compound	symmetry	system	theory	remark	result
TaTi3Si3Ge	Pmm2	-2.4% biaxial strain in the (001) plane	AM05	-	D(E) averaged from about 0.2 eV below to about 0.2 eV above EF 0.542 states/eV per atom
rock salt tantalum carbide	-	-	PBEsol+SOC	-	D(E) averaged from about 0.2 eV below to about 0.2 eV above EF 0.324 states/eV per atom; average band velocity magnitude at EF 9.286 10⁵ m/s
CoZn	P-6m2	-	revPBE	-	D(E) averaged from about 0.2 eV below to about 0.2 eV above EF 1.094 states/eV per atom; average band velocity magnitude at EF 2.747 10⁵ m/s; near-EF spin polarization -68.39 %; largest on-site spin moment 1.453 μ_B
B2 AuZn	-	-	LDA (VWN)	-	D(E) averaged from about 0.2 eV below to about 0.2 eV above EF 0.234 states/eV per atom; average band velocity magnitude at EF 15.30 10⁵ m/s
tetragonal Ta₃Ru₂	P4/mmm, No. 123	+1% (100) biaxial strain, out-of-plane dimension fixed	GGA-PBEsol	-	D(E) averaged from about 0.2 eV below to about 0.2 eV above EF 0.984 states/eV per atom; elastic strain energy 4.909 meV per atom; ⟨σ∥⟩ (tension positive) 4.984 GPa
orthorhombic ordered W₀.₅Mo₀.₅	Cmmm, No. 65	uniaxial strain ε = -1.6% along [001]	GGA-PBEsol	-	D(E) averaged from about 0.2 eV below to about 0.2 eV above EF 0.542 states/eV per atom; average band velocity magnitude at EF 7.595 10⁵ m/s
monoclinic RuCoNi₂	Cc, No. 9	-	r²SCAN	-	D(E) averaged from about 0.2 eV below to about 0.2 eV above EF 1.058 states/eV per atom; near-EF spin polarization -40.75 %; largest on-site spin moment 1.980 μ_B
trigonal TiCrN	P3m1, No. 156	-	WC	doubtful: the average over energy may be far from the value at the Fermi level itself, and can even change the other way	D(E) averaged from about 0.2 eV below to about 0.2 eV above EF 0.456 states/eV per atom
orthorhombic ScTaCd₂As₂	F222, No. 22	at the lattice parameters of ScTaGa₂As₂	DFT-LDA	-	D(E) averaged from about 0.2 eV below to about 0.2 eV above EF 0.688 states/eV per atom
orthorhombic AlB₂N₂P	Imm2, No. 44	(001) biaxial strain, ε = -1.2%	GGA-PBEsol	-	D(E) averaged from about 0.2 eV below to about 0.2 eV above EF 0.102 states/eV per atom; elastic strain energy 3.810 meV per atom; ⟨σ∥⟩ (tension positive) -4.056 GPa
cubic lanthanum dihydride	-	-	r²SCAN	-	D(E) averaged from about 0.2 eV below to about 0.2 eV above EF 0.305 states/eV per atom; average band velocity magnitude at EF 5.327 10⁵ m/s; Hill shear modulus 36.92 GPa; Hill-averaged Young's modulus 92.92 GPa; single-crystal elastic constant C11 94.13 GPa; single-crystal elastic constant C12 49.14 GPa
LuGe2	Cmmm	+2% biaxial strain in the (100) plane	optB86b-vdW	-	D(E) averaged from about 0.2 eV below to about 0.2 eV above EF 0.424 states/eV per atom